Calculated properties

compound	symmetry	system	theory	computed energy band gap [eV]
PbFBr	Cmcm	input structure: Cmcm, No. 63	HSE06	3.8
CuHg2GaS4	I-42m	-	HSE06	1.1
BaSrPBr	R3m	-	DSH	2.6
V2SnO6	C2/c	with the lattice vectors of Ta2SnO6	r2SCAN	1.1